First-principles data

Calculations on HfTi₂MoN₄ [P3m1, #156] (at 4.5 GPa) with DFT (PBEsol) yield a density of states within about 0.2 eV of the Fermi energy of 0.553 states/eV per atom. Calculations on NaSb [P6₃/mmc, #194] (started as NiAs type) with optB88-vdW (remark: doubtful) yield a density of states within about 0.2 eV of the Fermi energy of 0.561 states/eV per atom and an average electron speed at the Fermi level of 3.350 10⁵ m/s. Calculations on RuCoPtNi [Pmmm, #47] with r2SCAN meta-GGA yield a density of states within about 0.2 eV of the Fermi energy of 0.573 states/eV per atom, an average electron speed at the Fermi level of 4.180 10⁵ m/s, a spin polarisation of the electronic states near the Fermi level of -17.74 % and a maximum local spin moment of 2.141 μ_B. Calculations on MnFe [Pm-3m] (+3% uniaxial strain along [111], other dimensions held) with WC yield a density of states within about 0.2 eV of the Fermi energy of 1.160 states/eV per atom, an average electron speed at the Fermi level of 3.033 10⁵ m/s, a spin polarisation of the electronic states near the Fermi level of 51.24 % and a maximum local spin moment of 1.669 μ_B. Calculations on RbMnTe₂ [I4̄m2, #119] (-1.5% biaxial strain in the (001) plane) with DFT (PBE) yield a density of states within about 0.2 eV of the Fermi energy of 0.390 states/eV per atom, an average electron speed at the Fermi level of 3.938 10⁵ m/s, a spin polarisation of the electronic states near the Fermi level of 99.99 % and a maximum local spin moment of 3.688 μ_B. Calculations on Pt₂Pd₂GeSi₃ [Pm, #6] (-2.4% biaxial strain in the (001) plane, other dimensions held) with r2SCAN meta-GGA yield a density of states within about 0.2 eV of the Fermi energy of 0.250 states/eV per atom. Calculations on B2 CoFe with DFT (PBEsol) yield a density of states within about 0.2 eV of the Fermi energy of 0.792 states/eV per atom, an average electron speed at the Fermi level of 3.340 10⁵ m/s, a spin polarisation of the electronic states near the Fermi level of -63.47 %, a maximum local spin moment of 2.725 μ_B and an energy per atom referenced to the P21/m structure of -46.04 meV per atom. Experimentally, CoFe (Pm-3m) has an ordered moment of 2.9 μB (for Fe, ordered alloy, neutron diffraction and magnetometer). Calculations on IrPt₃Si₄ [Pm, #6] (-1% uniaxial strain along [001]) with DFT (PBEsol) yield a density of states within about 0.2 eV of the Fermi energy of 0.222 states/eV per atom, an energy relative to the unstrained structure of 1.105 meV per atom and a uniaxial tensile stress (negative in compression) of -2.249 GPa.